| formula | space group | functional | ΔH_f [eV atom⁻¹] |
|---|---|---|---|
| CdThV2O8 | I-4m2 | r2SCAN+rVV10 | -2.84 |